First-principles data

Q: What does HSE06 on r²SCAN geometries give for a Ga atom (bonded to 4 O; 3.97 Å from the defect) at an O vacancy holding one H (charge +1; as H on metal; the missing O was bonded to 3 Ga and 1 Zn; nearest metals Ga at 1.7 Å, Ga at 2.1 Å, Ga at 2.3 Å, Zn at 2.8 Å and Ga at 3.5 Å) in amorphous Ga-Zn oxide (Ga:Zn = 5:1) (remark: such values missed their lab check; a learned potential made the glass)?
A: The quadrupole coupling C_Q of ⁷¹Ga is 21.9 MHz.